* lateral N transport along the coincidence interface of the (111) face of Ir with the Si-terminated (111) face of 3C-SiC, 4:3 surface unit cells, twist angle 30°, in-plane strain in SiC of 1.9% and 1.9%: r2SCAN (remark: this method missed its lab check; an idealized interface) N interstitial migration barrier along [-101] 1.91 eV, N interstitial migration barrier along [1-21] 1.91 eV
* lateral N transport along the coincidence interface of the (111) face of Rh with the Si-terminated (111) face of 3C-SiC, 4:3 surface unit cells, twist angle 30°, in-plane strain in SiC of 0.7% and 0.7%: RPBE (remark: the same calculation in r2SCAN missed its lab check; an idealized interface) N interstitial migration barrier along [-101] 1.58 eV, N interstitial migration barrier along [1-21] 1.58 eV